Simulation summary

When antipolar orthorhombic (Pbca) HfO2 with La on 12.5% of the cation sites and Ta on 12.5% of the cation sites (stress-free, one quasi-random Hf24La4Ta4O64 cell) is calculated with r²SCAN+rVV10 (remark: not checked against measurements), the shortest edge of the pseudocubic cell is 5.064 Å, the middle edge of the pseudocubic cell is 5.117 Å and the longest edge of the pseudocubic cell is 5.262 Å.
When La-substituted m-phase Hf$_{0.5}$Zr$_{0.5}$O$_{2}$ (P21/c) with a La cation fraction of 12.5% and a compensating O-vacancy fraction of 3.12% (in-plane lattice fixed to the polar phase's (111) plane at +2% biaxial strain, most stable orientation of this phase, one Hf$_{14}$Zr$_{14}$La$_{4}$O$_{62}$ special quasirandom structure) is calculated with DFT (LDA) (remark: not checked against measurements), the shortest edge of the pseudocubic cell is 5.007 Å, the middle edge of the pseudocubic cell is 5.132 Å and the longest edge of the pseudocubic cell is 5.321 Å.
We ran DFT-r2SCAN on antipolar orthorhombic (Pbca) Hf0.5Zr0.5O2 with Mg on 3.12% of the cation sites and compensating vacancies on 1.56% of the O sites (clamped to the polar phase's (111) plane at -2% biaxial strain, in its own lowest orientation, one quasi-random Zr16Hf15MgO63 cell) (remark: not checked against measurements) and found that its shortest edge of the pseudocubic cell is 4.998 Å, its middle edge of the pseudocubic cell is 5.058 Å and its longest edge of the pseudocubic cell is 5.212 Å.
We ran DFT-r2SCAN on the P21/c monoclinic phase of HfO$_{2}$ with Sn dopants occupying 6.25% of cation sites (in-plane lattice fixed to the polar phase's (001) plane at -2% biaxial strain, most stable orientation of this phase, one Hf$_{30}$Sn$_{2}$O$_{64}$ special quasirandom structure) (remark: not checked against measurements) and found that its shortest edge of the pseudocubic cell is 4.927 Å, its middle edge of the pseudocubic cell is 5.150 Å and its longest edge of the pseudocubic cell is 5.365 Å.
We ran DFT-PBEsol on 75 cat.% Zr-doped HfO$_{2}$ in the antipolar o-phase (Pbca) with the dopant atoms progressively filling adjoining cation layers perpendicular to the b direction of the ferroelectric cell (Zr$_{24}$Hf$_{8}$O$_{64}$ periodic cell, no epitaxial constraint, relaxed lattice) and found that its shortest edge of the pseudocubic cell is 5.014 Å, its middle edge of the pseudocubic cell is 5.065 Å and its longest edge of the pseudocubic cell is 5.240 Å.
When antipolar orthorhombic (Pbca) Hf0.5Zr0.5O2 with Y on 6.25% of the cation sites, Ce on 3.12% of the cation sites and compensating vacancies on 1.56% of the O sites (stress-free, one quasi-random Zr15Hf14Y2CeO63 cell) is calculated with DFT (LDA), the shortest edge of the pseudocubic cell is 5.002 Å, the middle edge of the pseudocubic cell is 5.056 Å and the longest edge of the pseudocubic cell is 5.206 Å.
We ran DFT-r2SCAN on polar orthorhombic (Pca21) ZrO$_{2}$ with Ca on 3.12% of the cation sites and compensating vacancies on 1.56% of the O sites (in-plane lattice fixed to the polar phase's (111) plane at +2% biaxial strain, most stable orientation of this phase, one Zr$_{31}$CaO$_{63}$ special quasirandom structure) (remark: not checked against measurements) and found that its shortest edge of the pseudocubic cell is 5.118 Å, its middle edge of the pseudocubic cell is 5.146 Å and its longest edge of the pseudocubic cell is 5.334 Å.
When In/Nb co-doped tetragonal HfO$_{2}$ (P42/nmc) with 3.12% In and 3.12% Nb on the cation sites (cell and ions relaxed to zero stress, single Hf$_{30}$InNbO$_{64}$ SQS cell) is calculated with DFT-PBEsol (remark: not checked against measurements), the shortest edge of the pseudocubic cell is 5.047 Å, the middle edge of the pseudocubic cell is 5.049 Å and the longest edge of the pseudocubic cell is 5.181 Å.
When Si-doped m-Hf$_{0.5}$Zr$_{0.5}$O$_{2}$ (space group P21/c), 6.25 cat.% Si, with uncompensated O vacancies at 1.56% of O sites (cell and ions relaxed to zero stress, single Hf$_{15}$Zr$_{15}$Si$_{2}$O$_{63}$ SQS cell) is calculated with DFT-PBEsol (remark: not checked against measurements), the shortest edge of the pseudocubic cell is 5.111 Å, the middle edge of the pseudocubic cell is 5.114 Å and the longest edge of the pseudocubic cell is 5.322 Å.
When Y-substituted m-phase Hf$_{0.5}$Zr$_{0.5}$O$_{2}$ (P21/c) with an Y cation fraction of 6.25% and a compensating O-vacancy fraction of 1.56% (in-plane lattice fixed to the polar phase's (001) plane at -3% biaxial strain, most stable orientation of this phase, one Hf$_{15}$Zr$_{15}$Y$_{2}$O$_{63}$ special quasirandom structure) is calculated with DFT-r2SCAN (remark: not checked against measurements), the shortest edge of the pseudocubic cell is 4.915 Å, the middle edge of the pseudocubic cell is 5.120 Å and the longest edge of the pseudocubic cell is 5.464 Å.
When the antipolar Pbca phase of HfO$_{2}$ with Sr substituted on 3.12% of the cation sites and 1.56% of the O sites vacant for charge compensation (in-plane lattice fixed to the polar phase's (001) plane at -1% biaxial strain, most stable orientation of this phase, one Hf$_{31}$SrO$_{63}$ special quasirandom structure) is calculated with DFT-PBEsol (remark: not checked against measurements), the shortest edge of the pseudocubic cell is 4.973 Å, the middle edge of the pseudocubic cell is 5.097 Å and the longest edge of the pseudocubic cell is 5.188 Å.
We ran DFT-r2SCAN on Hf$_{0.5}$Zr$_{0.5}$O$_{2}$ in the tetragonal P42/nmc phase with 6.25% silicon substitution on the cation sublattice (in-plane lattice fixed to the polar phase's (001) plane at +1% biaxial strain, most stable orientation of this phase, one Hf$_{15}$Zr$_{15}$Si$_{2}$O$_{64}$ special quasirandom structure) (remark: not checked against measurements; the tetragonal cell is distorted, and is tetragonal only on average) and found that its shortest edge of the pseudocubic cell is 5.030 Å, its middle edge of the pseudocubic cell is 5.085 Å and its longest edge of the pseudocubic cell is 5.373 Å.